According to r2SCAN+rVV10, a free-standing (101) slab of polar orthorhombic (Pca21) Hf$_{0.5}$Zr$_{0.5}$O$_2$ with 8 cation layers (both faces modified, each with 1 × (2 F replacing one O) per 37 Å² cell, Hf and Zr occupying alternate planes, polar along c) (remark: not checked against measurements; includes the effect of the field from its faces' net charge; it may have no barrier to the lower form; only metastable) has a half the slab's total excess 2D stress along the 5.04 Å lattice vector (tensile positive) of -2.69 N/m, an excess in-plane normal force per unit width per face perpendicular to the 5.04 Å cell edge (positive in tension) of 1.30 N/m and an absolute off-diagonal in-plane component of the excess stress tensor per face, with one axis along the 5.04 Å cell edge of 0.47 N/m.